Simulation summary

compound	system	theory	remark	trap energy E_T − E_V for the +1/0 transition, with respect to the InAs valence band [eV]	trap energy E_T − E_V for the 0/-1 transition, with respect to the InAs valence band [eV]
H_i in the interface region of Al2O3 on In-terminated InAs(001)	0.1 Å into the amorphous Al2O3 from interface 2, the lower cation-terminated (001) face of InAs against Al2O3, bonded to 1 O at charge +1, bonded to 1 O at charge -1	r²SCAN	one site in one model; one charge is only metastable; includes a wider rearrangement of the stack; the H stays a proton, with its electrons on the stack's own atoms; a charge may be bound only by the small cell; an unsure charge correction; the same calculation in HSE06 missed its lab check	0.25	0.56